Calculated properties

K$_{2}$CaCuBr$_{5}$ in Cmc2$_{1}$ by r²SCAN+rVV10 → density of states effective mass for electrons 0.35 m_e, effective conduction band density of states (300 K) 5.2e+18 per cm³, CB1–CB2 separation 0.23 eV, hole effective mass 2.7 m_e, hole DOS effective mass 5.6 m_e, effective valence band density of states (300 K) 3.3e+20 per cm³
LiCrAs$_{2}$O$_{7}$ in C2 by r²SCAN+U → density of states effective mass for electrons 3.5 m_e, effective conduction band density of states (300 K) 1.6e+20 per cm³, energy of the next same-spin conduction band above the lowest conduction band 0.19 eV, hole effective mass 10 m_e, hole DOS effective mass 14 m_e, effective valence band density of states (300 K) 1.3e+21 per cm³
Sb(N$_{3}$)$_{3}$ in P-1 by r²SCAN+rVV10 → density of states effective mass for electrons 2.4 m_e, effective conduction band density of states (300 K) 9.2e+19 per cm³, CB1–CB2 separation 0.45 eV, hole effective mass 1.4 m_e, hole DOS effective mass 1.4 m_e, effective valence band density of states (300 K) 4.3e+19 per cm³
Tl$_{2}$CeS$_{3}$ in C2/m by r²SCAN+rVV10 → density of states effective mass for electrons 19 m_e, effective conduction band density of states (300 K) 2.1e+21 per cm³, CB1–CB2 separation 0.00 eV, hole effective mass 0.77 m_e, hole DOS effective mass 1.2 m_e, effective valence band density of states (300 K) 3.4e+19 per cm³
Ba$_{3}$LaInW$_{2}$O$_{12}$ in R3m by r2SCAN meta-GGA → density of states effective mass for electrons 9.5 m_e, effective conduction band density of states (300 K) 7.4e+20 per cm³, CB1–CB2 separation 0.00 eV, hole effective mass 3.8 m_e, hole DOS effective mass 11 m_e, effective valence band density of states (300 K) 8.7e+20 per cm³
CeTl₃Cl₇ in #8 by r²SCAN+rVV10 → density of states effective mass for electrons 33 m_e, effective conduction band density of states (300 K) 4.8e+21 per cm³, CB1–CB2 separation 0.02 eV, hole effective mass 2.0 m_e, hole DOS effective mass 3.7 m_e, effective valence band density of states (300 K) 1.8e+20 per cm³
SrBi4Ti4O15 in Cmc21 by r2SCAN meta-GGA → density of states effective mass for electrons 2.7 m_e, effective conduction band density of states (300 K) 1.1e+20 per cm³, CB1–CB2 separation 0.00 eV, hole effective mass 7.8 m_e, hole DOS effective mass 8.0 m_e, effective valence band density of states (300 K) 5.6e+20 per cm³
Sr$_{2}$As$_{6}$O$_{11}$ in P1 by r2SCAN meta-GGA → density of states effective mass for electrons 3.4 m_e, effective conduction band density of states (300 K) 1.6e+20 per cm³, CB1–CB2 separation 0.48 eV, hole effective mass 3.4 m_e, hole DOS effective mass 3.0 m_e, effective valence band density of states (300 K) 1.3e+20 per cm³
Tl$_{2}$ErYS$_{4}$ in P2/m by r²SCAN+rVV10 → density of states effective mass for electrons 1.2 m_e, effective conduction band density of states (300 K) 3.4e+19 per cm³, CB1–CB2 separation 0.05 eV, hole effective mass 0.36 m_e, hole DOS effective mass 0.41 m_e, effective valence band density of states (300 K) 6.6e+18 per cm³
TiNiSi in F-43m by r2SCAN meta-GGA → density of states effective mass for electrons 2.4 m_e, effective conduction band density of states (300 K) 9.3e+19 per cm³, CB1–CB2 separation 0.64 eV, hole effective mass 1.4 m_e, hole DOS effective mass 7.2 m_e, effective valence band density of states (300 K) 4.9e+20 per cm³
thenardite (Na2SO4) in Fddd by r2SCAN meta-GGA → density of states effective mass for electrons 0.53 m_e, effective conduction band density of states (300 K) 9.7e+18 per cm³, CB1–CB2 separation 2.81 eV, hole effective mass 6.6 m_e, hole DOS effective mass 13 m_e, effective valence band density of states (300 K) 1.1e+21 per cm³
TlUBr6 in Cc by r²SCAN+rVV10 → density of states effective mass for electrons 8.9 m_e, effective conduction band density of states (300 K) 6.7e+20 per cm³, energy of the next same-spin conduction band above the lowest conduction band 0.03 eV, hole DOS effective mass 22 m_e, effective valence band density of states (300 K) 2.5e+21 per cm³, energy separation to the next valence band of the same spin 0.40 eV
Rb$_{2}$MgPu$_{3}$O$_{12}$ in R-3m by r2SCAN meta-GGA → density of states effective mass for electrons 12 m_e, effective conduction band density of states (300 K) 1.1e+21 per cm³, energy of the next same-spin conduction band above the lowest conduction band 0.01 eV, hole effective mass 17 m_e, hole DOS effective mass 9.5 m_e, effective valence band density of states (300 K) 7.3e+20 per cm³
RbCaZnCl$_{5}$ in C2/c by r²SCAN+rVV10 → density of states effective mass for electrons 0.49 m_e, effective conduction band density of states (300 K) 8.5e+18 per cm³, CB1–CB2 separation 0.90 eV, hole effective mass 4.8 m_e, hole DOS effective mass 4.8 m_e, effective valence band density of states (300 K) 2.6e+20 per cm³
Ra$_{3}$Yb$_{4}$O$_{9}$ in R32 by r2SCAN meta-GGA → density of states effective mass for electrons 16 m_e, effective conduction band density of states (300 K) 1.6e+21 per cm³, energy of the next same-spin conduction band above the lowest conduction band 0.00 eV, energy separation to the opposite-spin conduction band minimum 2.32 eV, hole effective mass 3.6 m_e, hole DOS effective mass 2.1 m_e
Tl$_{3}$Ca$_{2}$Cl$_{7}$ in Cmmm by r²SCAN+rVV10 → density of states effective mass for electrons 1.3 m_e, effective conduction band density of states (300 K) 3.9e+19 per cm³, CB1–CB2 separation 0.03 eV, hole effective mass 5.8 m_e, hole DOS effective mass 12 m_e, effective valence band density of states (300 K) 1e+21 per cm³
Rb$_{2}$LiCl$_{3}$ in Cmcm by r²SCAN+rVV10 → density of states effective mass for electrons 0.44 m_e, effective conduction band density of states (300 K) 7.2e+18 per cm³, CB1–CB2 separation 0.95 eV, hole effective mass 2.2 m_e, hole DOS effective mass 9.4 m_e, effective valence band density of states (300 K) 7.3e+20 per cm³
Sr2MgAsP in Cmc21 by r²SCAN+rVV10 → density of states effective mass for electrons 0.49 m_e, effective conduction band density of states (300 K) 8.6e+18 per cm³, CB1–CB2 separation 0.79 eV, hole effective mass 1.1 m_e, hole DOS effective mass 1.2 m_e, effective valence band density of states (300 K) 3.3e+19 per cm³
Ba$_{5}$Gd$_{8}$Co$_{4}$O$_{21}$ in I4/m by r²SCAN+U → density of states effective mass for electrons 2.2 m_e, effective conduction band density of states (300 K) 8.1e+19 per cm³, energy of the next same-spin conduction band above the lowest conduction band 0.04 eV, hole effective mass 10 m_e, hole DOS effective mass 9.0 m_e, effective valence band density of states (300 K) 6.8e+20 per cm³
Np(BH4)3 in Fm-3c by r2SCAN meta-GGA → density of states effective mass for electrons 21 m_e, effective conduction band density of states (300 K) 2.4e+21 per cm³, energy of the next same-spin conduction band above the lowest conduction band 0.00 eV, energy separation to the opposite-spin conduction band minimum 0.71 eV, hole DOS effective mass 28 m_e, effective valence band density of states (300 K) 3.7e+21 per cm³
Cr$_{4}$OF$_{11}$ in P-1 by r²SCAN+U → density of states effective mass for electrons 9.0 m_e, effective conduction band density of states (300 K) 6.8e+20 per cm³, energy of the next same-spin conduction band above the lowest conduction band 0.00 eV, energy separation to the opposite-spin conduction band minimum 2.27 eV, hole DOS effective mass 15 m_e, effective valence band density of states (300 K) 1.5e+21 per cm³
ZnMnSe2 in P3m1 by r2SCAN meta-GGA → density of states effective mass for electrons 0.21 m_e, effective conduction band density of states (300 K) 2.4e+18 per cm³, energy of the next same-spin conduction band above the lowest conduction band 0.45 eV, hole effective mass 2.5 m_e, hole DOS effective mass 3.7 m_e, effective valence band density of states (300 K) 1.8e+20 per cm³
CaNb$_{2}$O(P$_{4}$O$_{13}$)(P$_{2}$O$_{7}$) in C2/m by r2SCAN meta-GGA → density of states effective mass for electrons 4.9 m_e, effective conduction band density of states (300 K) 2.8e+20 per cm³, CB1–CB2 separation 0.37 eV, hole effective mass 4.5 m_e, hole DOS effective mass 7.3 m_e, effective valence band density of states (300 K) 4.9e+20 per cm³
K$_{3}$LuSi$_{2}$O$_{7}$ in P6$_{3}$/mmc by r2SCAN meta-GGA → density of states effective mass for electrons 0.60 m_e, effective conduction band density of states (300 K) 1.2e+19 per cm³, CB1–CB2 separation 0.46 eV, hole effective mass 2.7 m_e, hole DOS effective mass 4.3 m_e, effective valence band density of states (300 K) 2.3e+20 per cm³
CsNa$_{2}$TlI$_{4}$ in P2/m by r²SCAN+rVV10 → density of states effective mass for electrons 0.76 m_e, effective conduction band density of states (300 K) 1.6e+19 per cm³, CB1–CB2 separation 0.45 eV, hole effective mass 1.4 m_e, hole DOS effective mass 3.4 m_e, effective valence band density of states (300 K) 1.6e+20 per cm³
Ta$_{12}$WO$_{33}$ in C2 by r2SCAN meta-GGA → density of states effective mass for electrons 0.87 m_e, effective conduction band density of states (300 K) 2e+19 per cm³, CB1–CB2 separation 0.11 eV, hole effective mass 12 m_e, hole DOS effective mass 8.2 m_e, effective valence band density of states (300 K) 5.9e+20 per cm³
cubic Cr$_{3}$B$_{7}$O$_{13}$I boracite by r²SCAN+U → density of states effective mass for electrons 21 m_e, effective conduction band density of states (300 K) 2.4e+21 per cm³, energy of the next same-spin conduction band above the lowest conduction band 0.00 eV, hole effective mass 3.9 m_e, hole DOS effective mass 3.6 m_e, effective valence band density of states (300 K) 1.7e+20 per cm³
SnCl$_{2}$·2H$_{2}$O in P2$_{1}$/c by r²SCAN+rVV10 → density of states effective mass for electrons 2.2 m_e, effective conduction band density of states (300 K) 8.3e+19 per cm³, CB1–CB2 separation 0.00 eV, hole effective mass 5.7 m_e, hole DOS effective mass 12 m_e, effective valence band density of states (300 K) 1e+21 per cm³
KLiThSe$_{3}$ in Cmcm by r²SCAN+rVV10 → density of states effective mass for electrons 0.91 m_e, effective conduction band density of states (300 K) 2.2e+19 per cm³, CB1–CB2 separation 0.13 eV, hole effective mass 2.0 m_e, hole DOS effective mass 8.1 m_e, effective valence band density of states (300 K) 5.8e+20 per cm³
Bi2ScAlO6 in P21/c by r2SCAN meta-GGA → density of states effective mass for electrons 0.79 m_e, effective conduction band density of states (300 K) 1.8e+19 per cm³, CB1–CB2 separation 0.06 eV, hole effective mass 1.3 m_e, hole DOS effective mass 2.2 m_e, effective valence band density of states (300 K) 8.3e+19 per cm³
KBPO$_{4}$F in Cc by r2SCAN meta-GGA → density of states effective mass for electrons 0.57 m_e, effective conduction band density of states (300 K) 1.1e+19 per cm³, CB1–CB2 separation 0.90 eV, hole effective mass 33 m_e, hole DOS effective mass 27 m_e, effective valence band density of states (300 K) 3.5e+21 per cm³
K2NaAgF6 in Fm-3m by r2SCAN meta-GGA → density of states effective mass for electrons 3.7 m_e, effective conduction band density of states (300 K) 1.8e+20 per cm³, energy of the next same-spin conduction band above the lowest conduction band 0.12 eV, hole effective mass 11 m_e, hole DOS effective mass 11 m_e, effective valence band density of states (300 K) 9.6e+20 per cm³